When the reaction O-Mn(C5H5)* + H2O → O-Mn(OH)* + CpH (co-reactant's ligand exchange; following O-H* + MnCp2 → O-Mn(C5H5)* + CpH; the grafted Mn is bonded to one O and one OH of the surface) on α-cristobalite SiO2(101) with 4.9 single Si-OH groups per nm² (1.63 nm² supercell) is calculated with HSE06-D3(BJ)//r²SCAN+rVV10 (remark: r2SCAN+rVV10 missed its lab check on barriers; a lower path may exist; the reference surface isn't in its lowest form; the reference surface relaxed to a lower form), the activation energy from the adsorbed state is 0.76 eV, the TS energy vs. separated reactants is -0.01 eV, the E_b,rev referenced to the adsorbed products is 0.50 eV and the energetic span of the reaction path, desorption included (largest rise from any state to a later one) is 0.97 eV. When the etch step (*Si)GeH2Cl + H(g) → *Si• + GeH3Cl(g) (H• breaking the last Ge-Si back bond, from the Ge side) on Si(111) surface with each topmost Si atom bonded to one H atom (cell area 1.15 nm²) is calculated with r²SCAN+rVV10 (remark: this method missed its lab check on barriers; for an etchant aimed at that atom, though a free one may go elsewhere; no saddle was found; semilocal DFT tends to lower or remove radicals' barriers), the activation barrier with respect to the path's initial configuration is 0.00 eV and the overall reaction barrier, taken as the greatest climb from any state to a later one on the energy profile including desorption is 0.24 eV. When the etch step (*Ge)2GeH2 → the surface without it + GeH2(g) (GeH2 leaving; once the site has reacted with 1 H2) on Ge(100)-(2×1), with one H on each dimer atom (1.28 nm² cell) is calculated with HSE06-D3(BJ)//r²SCAN+rVV10 with a ωB97M-V cluster correction (remark: r2SCAN+rVV10 missed its lab check on barriers; a lower path may exist; no saddle was found), the activation energy is 4.14 eV. When the reaction N-H* + Ga(NMe2)3 → N-Ga(NMe2)2* + HNMe2 (first ligand exchange) on β-Si3N4(0001) slab with 6.0 NH2 and 6.0 NH surface sites per nm² (cell area 1.50 nm²) is calculated with HSE06-D3(BJ)//r²SCAN+rVV10 with a ωB97M-V cluster correction (remark: r2SCAN+rVV10 missed its lab check on barriers), the activation energy from the adsorbed state is 0.75 eV, the energy of the transition state with respect to the infinitely separated reactants is -0.48 eV, the reverse activation barrier E_a,r with respect to the adsorbed products is 1.21 eV and the overall barrier for reaction and desorption, taken as the largest uphill energy difference from any earlier to any later state is 1.20 eV.